DFT results

At the optB88-vdW//rev-vdW-DF2 level, the dissociation of adsorbed CH3Br into adsorbed CH3 and adsorbed Br on the Si-terminated (021) surface of C49-TiSi2 (indexed with a < c < b) (remark: not checked against measurements) shows a ΔE of reaction with adsorbates at infinite separation of -2.17 eV. At the CCSD(T)//PBE0-D3(BJ) level, the gas-phase reaction TiH(NMe2)3 → Ti(NMe2)2 + HNMe2 (remark: not checked against measurements) shows a ΔH_298K for the reaction of 275.6 kJ mol⁻¹. According to rev-vdW-DF2//r²SCAN+rVV10, the reaction N-H* + Ru(PhEt)(Et-chd) → N-Ru(Et-chd)(PhEt·H)* (Ru(PhEt)(Et-chd) = (1-ethyl-1,4-cyclohexadiene)(ethylbenzene)ruthenium) at a full inhibitor layer of acetylacetone (enol) (bound by Hacac + NH2* → C5H7O2* + NH3; 3.4 per nm²) on a-Si3N4 surface bearing 4.3 NH2 groups and 4.3 NH groups per nm² (1.16 nm² cell) (remark: not checked against measurements; from a constrained structure, not a true saddle; its edge-sharing tetrahedra may be unusually reactive; one patch of a glass that a learned potential made; the slab has a lower form) has an apparent barrier (transition state vs. separated reactants) of 7.42 eV and a transition-state energy difference between the inhibited and uninhibited surfaces (inhibited − uninhibited, each at its best site) of 6.37 eV. According to r²SCAN-D4//ωB97X-D3(BJ), the gas-phase ion-pair formation e⁻ + Rh(MeCp) → Rh⁺ + MeCp⁻ + e⁻ (remark: not checked against measurements; an atom's spin-orbit lowering may be too small) has a thermochemical threshold at 0 K of 9.22 eV.